Task: estimate the PET-OMat-S (machine-learned potential) result for HfZrMo4N6 (P3m1).
Answer: polycrystalline shear modulus in the Voigt-Reuss-Hill approximation 176.8 GPa, modulus of elasticity (Hill average) 440.3 GPa, elastic tensor component C11 438.1 GPa, elastic tensor component C12 144.2 GPa, elastic tensor component C13 217.4 GPa and elastic tensor component C33 637.0 GPa

Task: estimate the PET-OMat-S+D3(BJ) (machine-learned potential) result for InGa4AlAs6 (R3).
Answer: polycrystalline shear modulus in the Voigt-Reuss-Hill approximation 35.74 GPa, modulus of elasticity (Hill average) 90.36 GPa, elastic tensor component C11 115.2 GPa, elastic tensor component C12 45.95 GPa, elastic tensor component C13 28.98 GPa and elastic tensor component C33 136.2 GPa

Q: What does PET-OMat-S (machine-learned potential) give for AlSc5N6 (#12)?
A: The polycrystalline shear modulus in the Voigt-Reuss-Hill approximation is 144.5 GPa and the modulus of elasticity (Hill average) is 348.8 GPa.

Task: estimate the MACE-MPA-0 (machine-learned potential) result for GeSi11 (#8).
Answer: polycrystalline shear modulus in the Voigt-Reuss-Hill approximation 52.11 GPa, modulus of elasticity (Hill average) 129.8 GPa, Voigt-Reuss-Hill Poisson ratio ν_VRH 0.245, calculated Vickers hardness (empirical relation) 7.869 GPa, polycrystalline longitudinal sound velocity 7.793 km s⁻¹ and isotropic aggregate VS 4.529 km s⁻¹